First-principles data

Task: estimate the PBEsol result for In4AlSb5 (I-4m2) (remark: without LO-TO splitting).
Answer: highest phonon wavenumber at q = 0 (without LO–TO splitting) 299 cm-1

Task: estimate the r²SCAN+SOC result for a neutral antimony antisite on the copper site in cubic PdCu4Sb (F-43m, no. 216) (24-atom cell, μi = μi(pure element)).
Answer: defect formation energy 0.55 eV

Task: estimate the BEEF-vdW result for the orthorhombic Ti2Ru(010) surface (Cmcm, no. 63) (13.2-Å-thick slab) (remark: doubtful: it includes the strain energy of another functional's geometry).
Answer: surface formation energy 2.38 J m-2

Task: estimate the PBEsol result for the tetragonal CaLaSe2(001) surface (I41/amd, no. 141) (11.9-Å-thick slab) (remark: doubtful: the k-mesh, or the interpolation on it, may be too coarse).
Answer: density of states N(E) averaged over approximately EF ± 0.2 eV 0.359 states/eV per atom